* phosphosilicate glass (P/Si molar ratio 0.125, simulated as Si₃₂P₄O₇₄), reaction P-O + CH3OH → P-OCH3 + H-O of one molecule with one P-O bond, reacted state of a reactive P–O bond of 1.59 Å, one chosen for a low product, attacked P bound to 4 O, leaving O bound to 2 P, angle 132° to the bond: r²SCAN+rVV10 (remark: the glass is a bond-switching model) Bader charge of the attacked P 3.79 e, Bader charge of the leaving O -1.46 e, Bader charge of the molecule's O -1.36 e, Bader charge of the transferred H 0.71 e
* BPSG with an atomic ratio B:P:Si = 3:2:14 (modeled as Si₂₈B₆P₄O₇₅), reaction P-O + H2S → P-SH + H-O of one molecule with one P-O bond, transition-state structure at a typical bond of length 1.57 Å, where the P under attack has 4 O neighbors and the departing O has 1 P and 1 Si, at 123° to the bond: r²SCAN+rVV10 (remark: the glass is a bond-switching model) Bader charge of the attacked P 3.32 e, Bader charge of the leaving O -1.46 e, Bader charge of the molecule's S -0.14 e, Bader charge of the transferred H 0.40 e